* gaseous La(iPrCp), name: (isopropylcyclopentadienyl)lanthanum: ωB97X-D3(BJ) (remark: a ground state's spin is unsure) zero-point energy correction 4.600 eV
* La-substituted Al0.75Sc0.25N in the layered hexagonal phase, kept flat, with La at 16.7% cation-site occupancy, εxx = εyy = -1% referred to the wurtzite phase's (0001) plane, one SQS realization, Al28Sc12La8N48: HSE06 on r²SCAN+rVV10 geometries (remark: this method missed its lab check) computed electronic band gap (counting any defect levels) 2.89 eV
* tetragonal TiAl3 (I4/mmm), Al-site Co, most favorable crystallographically distinct site: r2SCAN Co Bader charge -1.21 e, magnetic moment on the Co atom 1.61 μ_B, trace of the relaxation volume tensor -4.3 Å^3, minimum Co-Al distance 2.63 Å, minimum Co-Ti distance 2.85 Å
* C-substituted Pbca HfO2 (antipolar orthorhombic), C/(all cations) = 6.25%, stress-free, Hf30C2O64 SQS supercell, one configuration: PBEsol (remark: not checked against measurements) ΔE vs. Pca2_1 -7.2 meV per formula unit
* amorphous Al2O3 with 7.2 OH per nm², dicarbonyl(methylcyclopentadienyl)(nitrosyl)molybdenum adsorbed on a full inhibitor layer of acetic acid (bound by AcOH + OH* → C2H3O2* + H2O; 5.4 per nm²), 1.11 nm² cell: HSE06-D3(BJ)//r²SCAN+rVV10 (remark: not checked against measurements; one patch of a glass that a learned potential made; the reference layer relaxed to a lower form; the slab has a lower form) E_ads of the molecule (negative = bound) -0.65 eV
* Mo(110), with half a layer of O in threefold hollows (2×1), N atom (in C6H18N3Ti; bonded to 2 C and Ti; one of 2 alike) of the adsorbed product of the step Ti(NMe2)4 → Ti(NMe2)3* + NMe2*, coverage 0.89 per nm²: r²SCAN on r²SCAN+rVV10 geometries (remark: the product may have lower forms) ground-state partial charge on N from Bader analysis -1.23 e, N Bader charge (core-hole state, incl. hole charge) -1.17 e, number of electrons gained by the adsorbate on core-hole formation from Bader analysis, which overestimates the charge transfer 0.65
* clean (001) surface of C54-TiSi2, MoCl5 adsorbed on a full inhibitor layer of butylphosphonic acid (bound by BuPO3H2 → PC4H10O3* + H*; 3.8 per nm²), less one molecule per cell,, 1.57 nm² periodic slab, gas held at 10 Pa: transition-state theory on rev-vdW-DF2//r²SCAN+rVV10 (remark: not checked against measurements; the adsorbed precursor is ionized, so this holds only at about one per cell; the slab has a lower form; with estimated vibrations) log10 θeq of the intact molecule at 400 °C, neglecting reactions -1.0
* C in place of O with additional F near the interface of amorphous SiO2 atop amorphous InGaZnO4 in model 2, in the amorphous InGaZnO4, 2.0 Å away from interface 1: r2SCAN (remark: one site in one model; includes a wider rearrangement of the stack; an unsure charge correction; not checked against measurements) reaction energy for defect passivation using F2 molecules as source or sink of atoms, Fermi level at the middle of the amorphous InGaZnO4 band gap (exothermic negative) -2.20 eV, ΔE_pass for HF → passivated defect + 1/2 H2, EF at midgap of a-InGaZnO4 (negative = exothermic) 0.61 eV
* Se on Hf's site in free-standing monolayer 1T-HfSe2: HSE06 (remark: depends on the cell's size; not checked against measurements) formation energy when neutral (from solid Se and hcp Hf) 5.59 eV, ΔEf, neutral charge state, Hf-rich conditions 7.91 eV, ΔEf, neutral charge state, Se-rich conditions 0.94 eV
* zinc-blende Si0.5Ge0.5 (F-43m), B interstitial defect, ordered alloy, charge state 0, S = 1/2, approximately Cs symmetry: PBEsol on HSE06 geometries (remark: this charge is never the stable one) total spin-up minus spin-down population of the B atoms 0.01 electrons, total spin-up minus spin-down population of the Ge atoms 0.62 electrons, total spin-up minus spin-down population of the Si atoms 0.36 electrons
* amorphous In-Ga-Zn oxide (In:Ga:Zn = 4:2:3), O atom (bonded to 1 In, 2 Ga and 1 Zn; 2.98 Å from the defect) at an O vacancy (charge 0; the missing O was bonded to 2 In and 1 Ga; nearest metals Ga at 1.6 Å, In at 1.8 Å, In at 1.9 Å, In at 3.1 Å and Ga at 3.3 Å): HSE06 on r²SCAN geometries (remark: such values missed their lab check; a learned potential made the glass) NQCC C_Q for ¹⁷O -3.54 MHz
* free-standing (100) slab of nonpolar orthorhombic (Pbcn) HfO2 with 8 cation layers, indexed with a = 4.9 Å, b = 5.7 Å, c = 5.2 Å, no adsorbates: one-shot HSE06 on r²SCAN+rVV10 orbitals and geometries (remark: not checked against measurements) surface energy (mean of both faces) 1.95 J/m^2, total energy relative to the bulk m-phase (P21/c) 516.4 meV per cation, bulk energy of the parent phase with respect to monoclinic P21/c bulk 65.4 meV per cation